Simulation summary

According to DFT-PBE, a sheet of MgZnCl4 has an ionization potential (IP) of 7.96 eV.
According to WC, the (100) surface of AlB2N3 [I-4m2] (4.1 Å film) has an ionization potential (IP) of 5.33 eV.
According to r²SCAN+D3(BJ), a sheet of ordered GaSe₀.₅S₀.₅ [#156] (layer count 2) (remark: doubtful) has an ionization potential (IP) of 5.74 eV.
According to DFT-PBE, an ilmenite-type potassium metaantimonate(112̄0) slab (t_film = 11.0 Å) has an ionization potential (IP) of 6.26 eV.
At the DFT-PBE level, an As₂Ga₃P(100) slab [#44] (t_film = 6.0 Å) shows an ionization potential (IP) of 5.13 eV.
At the LAK level, the (110) surface of Li4NH [I41/a] (3.4 Å film) shows an ionization potential (IP) of 2.86 eV.
According to HSE06@PBE, a bismuth selenochloride(001) slab [#62] (t_film = 7.8 Å) has an ionization potential (IP) of 6.52 eV.
According to DFT-PBEsol, Si substituting for Ge in a sheet of Sb2Ge3O9 (1 in 6) has an ionization potential (IP) of 6.42 eV.
According to AM05, a HInO₂(100) slab [#31] (t_film = 4.9 Å) has an ionization potential (IP) of 5.93 eV.
According to PBE+D3(BJ), an ordered Ge₀.₅Si₀.₅O₂(010) slab [#65] (t_film = 6.1 Å) has an ionization potential (IP) of 7.96 eV.
At the DFT-PBEsol level, a zincblende cadmium selenide(110) slab [#216] (t_film = 11.0 Å) shows an ionization potential (IP) of 5.63 eV. Experiment gives CdSe (wurtzite, P63mc) an ionisation energy of 6.62 eV ((110) face, photothreshold).
According to DFT-r2SCAN, a BeS₂SeZn₂(010) slab [#44] (t_film = 11.1 Å) has an ionization potential (IP) of 6.05 eV.
At the DFT-HSE06 level, an AlCdInO₄(112̄0) slab [#160] (t_film = 8.4 Å) shows an ionization potential (IP) of 6.83 eV.
According to DFT-PBEsol, an ordered Ge₀.₇₅Si₀.₂₅(112̄0) slab [#160] (10.0 Å thick hydrogen-passivated film) has an ionization potential (IP) of 4.35 eV.
At the DFT-PBEsol level, an AlCu₂InO₄(010) slab [#12] (t_film = 7.6 Å) shows an ionization potential (IP) of 4.60 eV.
At the HSE06@PBE level, a sheet of PS₃Zn [#12] (layer count 2) shows an ionization potential (IP) of 6.71 eV.
According to PW91, an AsIn₆P₃Sb₂(010) slab [#8] (t_film = 6.5 Å) has an ionization potential (IP) of 4.93 eV.
According to DFT (LDA), a sheet of As₂Br₂ScV [#6] (1L) (remark: doubtful) has an ionization potential (IP) of 5.32 eV.
According to PBE0@PBE, an antifluorite rubidium selenide(110) slab (t_film = 5.7 Å) has an ionization potential (IP) of 4.20 eV.
According to DFT-PBE, a Cd₂Se₂Te₃Zn₃(112̄0) slab [#160] (t_film = 8.7 Å) has an ionization potential (IP) of 5.45 eV.
At the DFT (LDA) level, an ordered Ga₀.₈Al₀.₂As(010) slab [#8] (t_film = 6.0 Å) shows an ionization potential (IP) of 5.27 eV.
At the DFT-r2SCAN level, a beta-silicon nitride(0001) slab [#176] (t_film = 5.9 Å) shows an ionization potential (IP) of 6.36 eV.
According to DFT-PBEsol, an ordered CdS₀.₅Se₀.₅(112̄0) slab [#156] (t_film = 6.3 Å) has an ionization potential (IP) of 5.95 eV.
At the DFT-PBEsol level, the (010) surface of CaF2 [Pmc21] (4.2 Å film) shows an ionization potential (IP) of 8.41 eV. Measurements on CaF2 (Fm-3m) find an ionisation energy of 11.96 eV (printed as work function, counted from valence band top).
According to r²SCAN+D3(BJ), an As₂Ga₂InSb(112̄0) slab [#156] (t_film = 6.4 Å) has an ionization potential (IP) of 5.12 eV.
At the DFT-r2SCAN level, a sheet of SeTeW [#186] (1L) (remark: doubtful) shows an ionization potential (IP) of 5.47 eV.
At the DFT-PBEsol level, the (11-20) surface of Cd2ZnTe3 [P3m1] (4.5 Å film) shows an ionization potential (IP) of 5.39 eV.
At the PBE+D3(BJ) level, a sheet of STeW [#160] (layer count 2) (remark: doubtful) shows an ionization potential (IP) of 3.08 eV.
At the PBE0@PBE level, a ferroelectric lithium tantalate(112̄0) slab (t_film = 7.7 Å) shows an ionization potential (IP) of 8.58 eV.
According to PBE+D3, the (100) surface of orthorhombic MgGeN2 [Pna21] (13.8 Å film) has an ionization potential (IP) of 4.83 eV.
At the PW91 level, the (110) surface of SnS2 [I-42d] (13.6 Å film) shows an ionization potential (IP) of 6.55 eV. In experiments on SnS2 (P-3m1), the ionisation energy is 6.44 eV (single crystal, 300 K, slight surface contamination, possible band bending, XPS).
According to DFT-r2SCAN, an α-quartz silica(0001) slab (t_film = 9.1 Å) has an ionization potential (IP) of 8.74 eV. Experimentally, SiO2 (amorphous) has an ionisation energy of 9.4 eV.